Within r2SCAN, the La-Ni-Cu-Zn compound La2NiCuZn4 [Amm2, #38] is found to have an ε_2 at 0.5 eV excluding the intraband (Drude) term of 63, an ε_2 at 0.75 eV excluding the intraband (Drude) term of 47, an ε_2 at 1 eV excluding the intraband (Drude) term of 34, an ε_2 at 1.25 eV excluding the intraband (Drude) term of 28, an ε_2 at 1.5 eV excluding the intraband (Drude) term of 24 and an ε_2 at 2 eV excluding the intraband (Drude) term of 28.
Within r2SCAN, the Pd-Au-In compound Pd3Au2In8 [Cmmm, #65] is found to have a mean atomic volume of 21.3 Å^3/atom.
Within r2SCAN, iridium platinum silicide (IrPt3Si4) [Pm, #6] is found to have an unscreened free-electron (Drude) plasma energy of 4.00 eV, a minimum Drude plasma frequency over polarization directions of 3.26 eV, an energy of the lowest-lying plasmon of 20.55 eV, a solar absorptance of an opaque sample of 55 %, a VLT (10 nm film) of 30 % and a hyperbolic spectral bandwidth Δ(ħω) of 0.01 eV.
cubic Rb2MnF6 was studied in r2SCAN+U, where its V_zz at the Rb nucleus equals 0.00 ×10²¹ V/m², its V_zz at the Mn nucleus equals 0.00 ×10²¹ V/m², its V_zz at the F nucleus equals 12.7 ×10²¹ V/m² and its electric field gradient asymmetry η at the fluorine nucleus equals 0.00.
the Mg-Ni-Ru-Al compound MgNiRuAl [F-43m, #216] was studied in r2SCAN (remark: metallic, and in good metals electrons carry most of the heat), where its electronic contribution to the thermal conductivity at 300 K (Wiedemann–Franz law) equals 160 W/mK, its ratio of bulk to shear moduli (K/G) equals 1.67, its longitudinal sound velocity v_L equals 6.54 km/s, its shear wave velocity equals 3.77 km/s, its mean sound velocity v_m equals 4.19 km/s, its Debye temperature θ_D equals 528 K and its glass limit of κ_lat equals 1.4 W/mK.
cesium neptunium sulfide (Cs2Np2S5) [Cmce, #64] was studied in r2SCAN+rVV10, where its V_zz at the Cs nucleus equals -11.2 ×10²¹ V/m², its electric field gradient asymmetry η at the cesium nucleus equals 0.47, its Cs quadrupolar coupling magnitude equals 0.925 MHz and its highest NQR transition frequency for Cs equals 0.194 MHz.
the Ti-V-Rh compound Ti2VRh9 [P4/mmm, #123] was studied in r2SCAN, where its titanium 3d occupation number per atom equals 2.7, its occupied Ti 3d band centre relative to E_F equals -2.40 eV, its vanadium 3d occupation number per atom equals 3.7, its occupied V 3d band centre relative to E_F equals -2.29 eV, its rhodium 4d occupation number per atom equals 8.2 and its occupied Rh 4d band centre relative to E_F equals -2.95 eV.
Within r2SCAN, the Hf-Ti-V compound HfTi2V [P4/mmm, #123] is found to have an ε_2 at 0.5 eV excluding the intraband (Drude) term of 64, an ε_2 at 0.75 eV excluding the intraband (Drude) term of 49, an ε_2 at 1 eV excluding the intraband (Drude) term of 31, an ε_2 at 1.25 eV excluding the intraband (Drude) term of 22, an ε_2 at 1.5 eV excluding the intraband (Drude) term of 21 and an ε_2 at 2 eV excluding the intraband (Drude) term of 16.
Within r2SCAN+rVV10, La2SbS [P-3m1, #164] is found to have a perceptual lightness L* of 62, a redness (a*) of -2, a b* of -3 and a C* (CIELAB color) of 3.
YbMn2SbO6 [P21/c] was studied in r2SCAN+U, where its minimum antimony–oxygen bond distance d_min equals 1.97 Å, its minimum manganese–oxygen bond distance d_min equals 2.11 Å and its minimum ytterbium–oxygen bond distance d_min equals 2.17 Å.
Within HSE06, Na2CoHfF8 [Cmmm] is found to have a computed band-gap energy of 5.03 eV.
titanium manganese cobalt germanide (TiMnCoGe) [F-43m, #216] was studied in r2SCAN shifted to the HSE06 gap, where its absorption coefficient at 589 nm from direct transitions equals 14 per μm and its limiting efficiency of a 0.5-micrometre-thick solar cell based on the direct absorption spectrum equals 24.0 %.